First-principles data

Task: estimate the optPBE-vdW result for AlGaN<sub>2</sub> (space group P-3m1).
Answer: volume 9.1 Å³/atom